{"formula": "Sc2Mo", "sg": "C2/m", "xc": "DFT-r2SCAN", "shear modulus [GPa]": 34, "Young's modulus [GPa]": 88}
{"formula": "orthorhombic Th2O(PO4)2", "sg": "#64", "xc": "DFT-r2SCAN", "shear modulus [GPa]": 36, "Young's modulus [GPa]": 100}
{"formula": "tetragonal ZnBeO2", "sg": "#122", "xc": "r2SCAN+rVV10", "shear modulus [GPa]": 88, "Young's modulus [GPa]": 228}
{"formula": "Ti4BN2", "sg": "Cmcm", "xc": "DFT-r2SCAN", "shear modulus [GPa]": 148, "Young's modulus [GPa]": 365}
{"formula": "monoclinic Hf3Zr2Si4", "sg": "#14", "xc": "DFT-r2SCAN", "shear modulus [GPa]": 96, "Young's modulus [GPa]": 237}
{"formula": "cubic TaV4Tc3", "sg": "#229", "xc": "DFT-r2SCAN", "shear modulus [GPa]": 112, "Young's modulus [GPa]": 292}
{"formula": "Ba3Pd6In5", "sg": "Immm", "xc": "DFT-r2SCAN", "shear modulus [GPa]": 17, "Young's modulus [GPa]": 46}
{"formula": "ThNBr", "sg": "P4/nmm", "xc": "DFT-r2SCAN", "shear modulus [GPa]": 28, "Young's modulus [GPa]": 68}
{"formula": "LaCu6Ag6", "sg": "Immm", "xc": "DFT-PBEsol", "shear modulus [GPa]": 38, "Young's modulus [GPa]": 103}
{"formula": "zinc-blende InSb", "sg": "#216", "xc": "DFT-r2SCAN", "shear modulus [GPa]": 23, "Young's modulus [GPa]": 58, "measured": "shear modulus = 23 GPa (isotropic average), Young's modulus = 61.9 GPa (zincblende, isotropic polycrystal average)"}
{"formula": "orthorhombic Sr4Ag3Zn", "sg": "#25", "xc": "DFT-r2SCAN", "shear modulus [GPa]": 13, "Young's modulus [GPa]": 34}
{"formula": "cubic NaLuCu6O8", "sg": "#200", "xc": "r2SCAN+U", "shear modulus [GPa]": 56, "Young's modulus [GPa]": 151}
{"formula": "orthorhombic Sc7Rh2Se2", "sg": "#44", "xc": "DFT-r2SCAN", "shear modulus [GPa]": 41, "Young's modulus [GPa]": 106}
{"formula": "trigonal NbMoGaC", "sg": "#164", "xc": "DFT-r2SCAN", "shear modulus [GPa]": 105, "Young's modulus [GPa]": 267}
{"formula": "tetragonal HoRu2Si2", "sg": "#139", "xc": "DFT-r2SCAN", "shear modulus [GPa]": 87, "Young's modulus [GPa]": 222}
{"formula": "CaPdIn4", "sg": "Pmma", "xc": "DFT-r2SCAN", "shear modulus [GPa]": 23, "Young's modulus [GPa]": 61}